DFT results

We ran PBEsol ΔSCF on r2SCAN+rVV10 geometries on an O atom (in a molecule with no bond to the surface; bonded to C and Hf; O-C 1.42 Å, O-Hf 1.91 Å) of intact adsorbed Hf(OtBu)4 on β-Si3N4(0001) surface with 6.0 NH2 and 6.0 NH groups per nm² (adsorbed at a surface density of 0.67 × 10¹⁴ per cm²) (remark: not checked against measurements) and found that its core-level O 1s binding-energy shift (relative to O bonded to C and Hf in gaseous Hf(OtBu)4) is -0.12 eV. We ran r2SCAN+rVV10 on rev-vdW-DF2 geometries on an ordered monolayer of the amine C18H39N (R-NH2 → RNH2*, R = octadecyl) on clean tetragonal W2N(001) with the β-Mo2N structure (areal density 3.64 nm⁻², 2-molecule supercell) (remark: not checked against measurements; the uncoated surface has a lower, rebuilt form) and found that its energy change per molecule on reaction of the gas with the uncoated surface (negative if energy is released) is -2.98 eV. We ran r2SCAN+rVV10//rev-vdW-DF2 on the surface step Hf(CH3O)* + H* → Hf* + CH3OH* on the Hf/N-terminated HfN(100) surface (remark: the same calculation in rev-vdW-DF2 missed its lab check; the saddle is only one stage's, and another may be higher; DFT didn't follow the whole path) and found that its E_act vs. separately adsorbed reactants is 2.85 eV. We ran HSE06 on interstitial O near the interface of SiO2 on the polar faces of Al0.25Ga0.75N (2.4 Å into the Al0.25Ga0.75N from interface 2, the N face, (000-1), of Al0.25Ga0.75N against SiO2, bonded to 2 Al + 2 Ga at charge +2, bonded to 2 Al + 1 Ga at charge -2, Fermi level at the VBM of Al0.25Ga0.75N, against O2 molecules) (remark: one site in one model; not checked against measurements) and found that its defect formation energy in charge state 0 is 0.51 eV and its defect formation energy in charge state -1 is 3.50 eV. When CH3OH(ads) → CH3O(ads) + H(ads) on Ir(211) at a F precoverage of 12.8 nm⁻² (cell cross-section 1.09 nm^2) is calculated with r2SCAN+rVV10//rev-vdW-DF2 (remark: the same calculation in rev-vdW-DF2 missed its lab check on clean surfaces' barriers; the barrier may be far too high, as the path may not begin at the reactant's lowest pose; any barrier to entering the layer is left out), the TS energy vs. gas-phase reactant is 0.07 eV. When a complex of Y-site Zr and Y-site Ca in C-type yttrium(III) oxide (charge +1, spin 1/2, on the Y site with 6 O at a mean 2.28 Å and the Y site with 6 O at a mean 2.28 Å, about C1 symmetry, nucleus: O with 4 Y at 2.25 to 2.34 Å, 2.85 Å from the atom with the most spin) is calculated with DD-PBE0 on HSE06 geometries, the isotropic ¹⁷O hyperfine constant A_iso is -6.86 MHz, the A_dip(¹⁷O) (A∥ = A_iso + 2A_dip) is -9.39 MHz, the ¹⁷O quadrupole coupling constant is 0.85 MHz and the net unpaired spin inside the atomic Voronoi polyhedron is 0.053 electrons. When the aqueous-phase hydrolysis of the Ge-O linkage by water in the GeH2(SiH3)-OH cluster representing SiGe (model with 3 extra explicit waters, reacting associatively in pure water) is calculated with PBE0-D3(BJ)/SMD//B3LYP-D4 (remark: this method missed its lab check), the ΔG‡(25 °C, largest rise from reactants or any earlier minimum) is 98.5 kJ mol⁻¹ and the per-bond log10 TST rate (rate in s⁻¹) in water alone at T = 25 °C is -4.5. When an O atom (neighbours Zn at 1.89 Å (which has 4 O), Zn at 1.91 Å (4 O), In at 2.13 Å (6 O)) in a-In–Ga–Zn–O with cation ratio In:Ga:Zn = 1:1:2 (defect-free, melt-quenched sample 8) is calculated with HSE06 ΔSCF on r2SCAN geometries (remark: not checked against measurements; a learned potential made the glass), the O 1s chemical shift in binding energy, referenced to the average of all O sites in the defect-free film is -0.60 eV. When a complex of a substitutional O dopant and a substitutional Be dopant in cubic diamond (carbon) (charge 0, atom: O with 3 C at 1.59 to 1.60 Å and 1 Be at 1.68 Å, part of the defect) is calculated with r2SCAN ΔSCF (remark: such values missed their lab check; one k-point can split like atoms by about 0.3 eV), the O 1s core-level binding energy shift relative to interstitial O in charge state 0 is 3.02 eV, the initial-state O 1s binding-energy shift with respect to the O interstitial with charge 0 is 4.70 eV and the core-hole screening contribution to the O 1s binding-energy shift with respect to the oxygen interstitial with charge 0 is -1.68 eV. When the band of the Hf-N stretch of N bonded to two C and Hf (mixed with the rock of CH3 bonded to C; 3 modes per cell) at the reacting site after the step Si-H* + Hf(NEtMe)4 → Si-Hf(NEtMe)3* + HNEtMe on dimerized Si(100) slab (2×1 reconstruction, one terminal H per dimer atom) (supercell cross-section 1.2 nm²) is calculated with PBEsol (remark: the product may have lower forms), the harmonic band position averaged over modes with intensities as weights is 565 1/cm. We ran r²SCAN on interstitially incorporated W in amorphous LaAlO3 (Fermi energy at midgap) (remark: not checked against measurements; a learned potential made the glass) and found that its energetically favored charge state is 4 e. We ran LAK on r2SCAN geometries on a Ga atom (bonded to 4 O; 3.46 Å from the defect) at an O vacancy holding one H (charge +1; as H on metal; the missing O was bonded to 3 Ga; nearest metals Ga at 1.7 Å, Ga at 1.8 Å, Ga at 2.6 Å, Ga at 3.3 Å and Ga at 3.4 Å) in amorphous Ga-Zn oxide (Ga:Zn = 5:1) (remark: such values missed their lab check; a learned potential made the glass; includes a lasting rearrangement of the glass) and found that its C_Q (e²qQ/h) of ⁷¹Ga is -13.2 MHz. When aqueous-phase rupture of the Si-H bond of the Si model Si(SiH3)F2-H by OH⁻ accompanied by N(CH3)4⁺ (associative route in 1 M pre-associated etchant with 3 extra explicit solvent waters) is calculated with ωB97M-V/C-PCM//B3LYP-D4 (remark: this method missed its lab check; the change with temperature is unreliable; another path, with a much lower barrier, may be taken instead), the log10 of the Eyring rate constant per bond (s⁻¹) at 80 °C and 1 M preassociated etchant is 2.9. We ran r²SCAN on an In atom (with a share of the trapped electrons; neighbours O at 2.17, 2.26, 2.30 and 2.36 Å; nearest metal Zn at 2.75 Å; 2.96 Å from the defect) at interstitial H (charge -1; as a hydroxyl; nearest metals In at 2.5 Å, In at 2.6 Å, Zn at 2.6 Å, Zn at 2.7 Å and Zn at 2.7 Å) in a-In–Ga–Zn–O with cation ratio In:Ga:Zn = 3:1:2 (remark: such values missed their lab check, which had only other elements; a learned potential made the glass; metals trap two of the electrons, and in HSE06 such forms are almost never as stable as charge +1; includes a lasting rearrangement of the glass) and found that its ¹¹⁵In quadrupolar coupling constant C_Q is -238 MHz and its electric-field-gradient (EFG) asymmetry η is 0.84. When SnSSe (S-Sn-Se upward) on ZrSe2, AbC BaC stacked heterobilayer (stacking sequence read from the bottom up, capital letters denote anions, lattice-matched by strain) is calculated with optB86b-vdW (remark: not checked against measurements), the electrostatic potential offset between vacuum plateaus (top minus bottom) is 185.7 mV, the rigid-layer shear mode frequency is 14.0 1/cm and the layer-breathing phonon frequency with the layers treated as rigid is 30.4 1/cm. When the O atom (of those within 4 Å) whose 1s level changes most at an O vacancy (charge +2) in amorphous In-Ga-Zn oxide (In:Ga:Zn = 1:3:2) is calculated with LAK ΔSCF on r2SCAN geometries (remark: not checked against measurements; a learned potential made the glass; without the cell's charged background, about 0.2 eV higher per unit of positive charge; some sites include a lasting rearrangement of the glass), the mean O 1s binding energy of the 6 sites bound to 1 In, 2 Ga and 1 Zn minus that of all O atoms in the defect-free film is 0.64 eV, the mean O 1s binding energy of the 3 sites bound to 1 In, 1 Ga and 1 Zn minus that of all O atoms in the defect-free film is -0.05 eV and the mean O 1s binding energy of the 3 sites bound to 1 In, 1 Ga and 2 Zn minus that of all O atoms in the defect-free film is 0.59 eV.